DFT results

With r²SCAN, we obtain for Al on Hf's site next to Ti on Hf's site in monoclinic HfO2 (P21/c) a complex binding energy (energy released on pairing) for (Al_Hf-Ti_Hf)^0 formed from Al_Hf^0 + Ti_Hf^0 of 0.16 eV, a complex binding energy (energy released on pairing) for (Al_Hf-Ti_Hf)^- formed from Al_Hf^- + Ti_Hf^0 of 0.12 eV, a complex binding energy (energy released on pairing) for (Al_Hf-Ti_Hf)^2- formed from Al_Hf^- + Ti_Hf^- of -0.12 eV and a complex binding energy (energy released on pairing) for (Al_Hf-Ti_Hf)^3- formed from Al_Hf^- + Ti_Hf^2- of -0.21 eV.